Crystal	Symmetry	System	Functional	Remark	Result
TaSe$_2$H	R3m, No. 160	2D sheet, 1 layer	mBEEF	doubtful: it includes the strain energy of another functional's geometry	ΔE$_f$ -0.7 eV/atom
MgOsO$_4$	-	(010) thin film, about 13 Å thick ({110} on the underlying tetragonal axes), with S for the outermost O	HISS	doubtful: this k-mesh is coarse for a metal	work function φ 6.3 eV
YZrTiNi9	R3m	-	HISS	-	computed E$_{gap}$ 0.0 eV
6H-silicon carbide	-	Ge on the C site (site 3 of 3), 1 in 24	r2SCAN	-	a-axis length 3.114 Å; c-axis length 15.29 Å; average distance from the dopant site to its 4 nearest neighbors 2.142 Å; change in average atomic volume 3.516 %
FeCo$_3$	I4/mmm, No. 139	(100) face, 7.0 Å film	r2SCAN	-	near-Fermi-level density of states (DOS, window half-width ≈ 0.2 eV) 0.689 states/eV per atom; DOS spin polarization near E$_F$ -62.96 %; highest spin magnetic moment among all atomic sites 3.165 Bohr magnetons
WMo$_2$Se$_6$	-	neutral antisite Mo on the Se sublattice (next to 2 Mo and 1 W) in a sheet, 27-atom cell, from the pure elements	AM05	doubtful: it includes the strain energy of another functional's geometry	formation energy E$_f$ 5.4 eV
Ga$_3$Al$_2$B$_3$P$_8$	P222, No. 16	-	r2SCAN	-	a-axis length 5.069 Å; b-axis length 5.095 Å; c-axis length 10.44 Å
ScZrTiAl	P4/nmm, No. 129	-	HSE06	-	near-Fermi-level density of states (DOS, window half-width ≈ 0.2 eV) 0.682 states/eV per atom